When tetragonal P42/nmc HfO2 with Ti substituting 6.25% of the cations (in-plane lattice fixed to the polar phase's (111) plane at 0% biaxial strain, most stable orientation of this phase, one Hf30Ti2O64 special quasirandom structure) is calculated with r2SCAN+rVV10 (remark: the tetragonal cell is distorted, and is tetragonal only on average), the theoretical density is 10.141 g cm⁻³ and the effective polar phonon frequency is 90 cm⁻¹.

When Hf0.5Zr0.5O2 in the tetragonal P42/nmc phase with 3.12% gallium and 3.12% tantalum substitution on the cation sublattice (stress-free, Hf15Zr15GaTaO64 SQS supercell, one configuration) is calculated with r2SCAN+rVV10, the theoretical density is 8.304 g cm⁻³ and the effective polar phonon frequency is 181 cm⁻¹.